When the band of the antisymmetric C-H stretch of CH3 bonded to N (the lower in wavenumber of 2 such; 3 modes per cell) at the reacting site after the step O-SiMe3* + Sn(NMe2)4 → O-Sn(NMe2)3* + SiMe3(NMe2) (earlier: SiMe3(NMe2) binds at O-H and loses NMe2 as HNMe2) on α-cristobalite SiO2(101) with 4.9 single silanols per nm² (1.6 nm² cell) is calculated with PBEsol (remark: not checked against measurements; the product may have lower forms; rough, from few k-points), the I_IR per cell (in-plane, x + y) is 67 km/mol.